MACE-MPA-0 (machine-learned potential) gives the (0 0 1) face of monoclinic InGaO3 (11.8 Å thick) a surface energy of 1.3 J m-2.
PET-OMAD-S (machine-learned potential) predicts that the (11-20) face of BaCd2P2 (space group P-3m1, No. 164) (4.5 Å thick) has a surface energy of 0.6 J m-2.
r²SCAN predicts that the (1 1 1) face of Cs2SeBr6 (space group Fm-3m, No. 225) (6.2 Å thick) has a surface energy of 0.1 J m-2.
PBEsol+D3(BJ) predicts that the (1 1 0) face of zinc-blende GaN (space group F-43m, No. 216) (11.3 Å thick) (remark: doubtful: it includes the strain energy of another functional's geometry) has a surface energy of 2.5 J m-2.
GGA-PBE predicts that the (11-20) face of AlIr (space group R-3m, No. 166) (8.4 Å thick) (remark: doubtful: it includes the strain energy of another functional's geometry) has a surface energy of 2.0 J m-2.
PET-MAD-S 1.6+D3(BJ) (machine-learned potential) gives the (11-20) face of Ga3AlPAs3 (space group R3m, No. 160) (7.9 Å thick) a surface energy of 0.9 J m-2.
PBE+rVV10L gives the (1 0 0) face of cubic GeTe (space group Fm-3m, No. 225) (12.0 Å thick) (remark: doubtful: it includes the strain energy of another functional's geometry) a surface energy of 0.3 J m-2.
r²SCAN predicts that the (10-10) face of Pd6GeSi2 (space group P-62m, No. 189) (5.7 Å thick) has a surface energy of 1.6 J m-2.
LDA predicts that the (101) surface of YTi2Ga4 (space group I4/mmm) (4.2 Å film) has a surface energy of 1.7 J m-2.
LDA predicts that the (1 0 1) face of Li2PdH4 (space group I4/mmm, No. 139) (7.4 Å thick) has a surface energy of 0.3 J m-2.
optB88-vdW gives the (110) surface of MgIr2Si (space group Fm-3m) (4.2 Å film) (remark: doubtful: it includes the strain energy of another functional's geometry) a surface energy of 1.4 J m-2.
WC predicts that the (1 1 0) face of chalcopyrite CuGaSe2 (5.9 Å thick) has a surface energy of 0.4 J m-2.
GGA-PBE predicts that the (0 1 0) face of FeB-type TiSi (space group Pnma, No. 62) (10.9 Å thick) (remark: doubtful: it includes the strain energy of another functional's geometry) has a surface energy of 1.9 J m-2.
GGA-PBEsol predicts that the (11-20) face of TlAlPAs (space group P3m1, No. 156) (12.3 Å thick) has a surface energy of 0.4 J m-2.
r²SCAN predicts that the (10-10) surface of MgZnO2 (space group R-3m) (4.3 Å film) has a surface energy of 2.2 J m-2.
PET-OMAD-S (machine-learned potential) gives the (1 0 0) face of YAgTe2 (space group P-42_1m, No. 113) (13.8 Å thick) a surface energy of 0.5 J m-2.